{"formula": "O13P3RhSi2", "sg": "P321", "xc": "r²SCAN", "Raman shift Δν̃ of the most intense peak [cm^-1]": 205, "strongest Raman peak area as % of total spectral area": 20, "absolute Raman scattering efficiency of the strongest line [×10⁻⁹ per cm per sr]": 55, "total Raman efficiency S_tot [×10⁻⁹ per cm per sr]": 270, "average electronic permittivity εel": 2.72}